Ba₂NF (space group R3̄m), at 2 GPa | rev-vdW-DF2 | computed VBM–CBM gap 0.85 eV